Calculated properties

1. Ba5In4Sb6 (space group Pmmn, #59): hybrid DFT (HSE06) calculated least direct gap 0.76 eV, calculated band gap with spin-orbit coupling 0.67 eV, calculated least direct gap with spin-orbit coupling 0.69 eV
2. K2VH2F8 (space group P21/c, #14): hybrid DFT (HSE06) calculated least direct gap 3.45 eV
3. Ba2As6O11 (space group P-1): DFT (r2SCAN) calculated least direct gap 3.76 eV
4. K3BaI4 (space group P63/mmc): r2SCAN+rVV10 calculated least direct gap 0.99 eV, calculated band gap with spin-orbit coupling 0.29 eV